Simulation summary

With r2SCAN meta-GGA, we obtain for GaNb3Ge (#26) an exothermicity of the H2 uptake reaction of 0.71 eV per molecule and a first-step H2 uptake by mass of 0.08 %.
With r2SCAN meta-GGA, we obtain for Sc2SbAs (R-3m) (remark: the crystal is unstable) an exothermicity of the H2 uptake reaction of 0.16 eV per molecule.
With r2SCAN meta-GGA, we obtain for Nb5Si3 (I4/mcm) an exothermicity of the H2 uptake reaction of 0.17 eV per molecule and a first-step H2 uptake by mass of 0.43 %.